Computed values

1. gas-phase electron-impact dissociative ionization Fe(CO)$_{3}$(NH$_{3}$) + e⁻ → NH$_{3}$⁺ + Fe(CO)$_{3}$ + 2e⁻: ωB97M-V//ωB97X-D3(BJ) (remark: not checked against measurements) thermochemical threshold E$_{th}$(0 K) 11.32 eV
2. dissociative electron capture by gaseous BFI to give BI + F⁻: PBE0-D3(BJ)//ωB97X-D3(BJ) (remark: not checked against measurements) thermochemical threshold E$_{th}$(0 K) 2.59 eV
3. the gas-phase ion-pair formation e⁻ + GaCl(NH2) → GaCl⁺ + NH2⁻ + e⁻: r2SCAN-D4//ωB97X-D3(BJ) (remark: not checked against measurements) thermochemical threshold E$_{th}$(0 K) 10.71 eV
4. ion-pair production in the gas phase (e + GeBrI → GeBr⁺ + I⁻ + e): CCSD(T)//ωB97X-D3(BJ) (remark: not checked against measurements) thermochemical threshold E$_{th}$(0 K) 7.02 eV
5. gas-phase dissociative ionization e⁻ + GeMe2(OMe)2 → GeMe(OMe)2 + CH3⁺ + 2 e⁻: ωB97M-V//ωB97X-D3(BJ) (remark: not checked against measurements) thermochemical threshold E$_{th}$(0 K) 13.19 eV
6. gas-phase formation of the bare Ru⁺ ion via e⁻ + Ru(C$_{2}$H$_{4}$) → Ru⁺ + C$_{2}$H$_{4}$ + 2e⁻: PBE0-D3(BJ)//ωB97X-D3(BJ) (remark: not checked against measurements; an atom's spin-orbit lowering may be too small) thermochemical threshold E$_{th}$(0 K) 8.86 eV
7. fragmentation of a free CuS molecule into atomic copper and the S⁻ anion upon electron capture: CCSD(T)//ωB97X-D3(BJ) (remark: not checked against measurements) thermochemical threshold E$_{th}$(0 K) 0.85 eV
8. the gas-phase dissociative electron attachment e⁻ + CoFCl2 → CoFCl⁻ + Cl: ωB97M-V//ωB97X-D3(BJ) (remark: not checked against measurements) thermochemical threshold E$_{th}$(0 K) -0.48 eV
9. dissociative electron attachment to gas-phase WOBr$_{4}$ yielding WOBr$_{3}$⁻ + Br: B2GP-PLYP-D3(BJ)//ωB97X-D3(BJ) (remark: not checked against measurements) thermochemical threshold E$_{th}$(0 K) -0.04 eV
10. dissociative electron attachment to gas-phase Al(SH)$_{3}$ forming SH⁻ and Al(SH)$_{2}$: B2GP-PLYP-D3(BJ)//ωB97X-D3(BJ) (remark: not checked against measurements) thermochemical threshold E$_{th}$(0 K) 1.72 eV
11. gas-phase dissociative ionization e⁻ + CoCp(CNMe) → Co(CNMe) + Cp⁺ + 2 e⁻, CNMe: methyl isocyanide: ωB97M-V//ωB97X-D3(BJ) (remark: not checked against measurements; spin-contaminated) thermochemical threshold E$_{th}$(0 K) 12.13 eV
12. the gas-phase dissociative electron attachment e⁻ + Ag(allyl) → Ag⁻ + allyl: ωB97M-V//ωB97X-D3(BJ) (remark: not checked against measurements) thermochemical threshold E$_{th}$(0 K) 0.17 eV